DFT results

r2SCAN gives ScInO (10-17) (R-3m) a surface energy γ of 0.79 J m⁻².